Computed values

Task: estimate the DFT-r2SCAN result for Ni_Ir at the Σ3 (112)[1-10] STGB in CsCl-type IrAl (one solute per 0.88 nm² of GB, occupying the Ir site that is most compressed) (remark: not checked against measurements).
Answer: segregation energy from a substitutional site in bulk IrAl (negative if bound) 0.03 eV

Q: What does DFT-r2SCAN give for substitutional Cl on Ir sites at the IrAl(110)/TaN(0001) interface (WC-type TaN, Ta-terminated) (solute at the most open of the Ir sites, 1.14 nm² of interface per solute, matching 9:16 surface unit cells, rotated 5.9°, TaN at -0.4% and -4.2% strain) (remark: not checked against measurements; an idealized interface, with no sites tried inside the TaN)?
A: The segregation energy from a substitutional site in bulk IrAl (negative if bound) is -1.37 eV.